Task: estimate the B3LYP-D4/C-PCM with no outer waters result for aqueous [Sr(C2H4NO2)(OH)(H2O)6] (distorted dodecahedral, singlet, ligand bound by 1 carboxyl O; ligand, in any protonation state: glycinate).
Answer: bond length from Sr to the ligand's carboxyl O 2.608 Å, bond length from Sr to hydroxide 2.572 Å, shortest bond length from Sr to water 2.573 Å and longest bond length from Sr to water 2.745 Å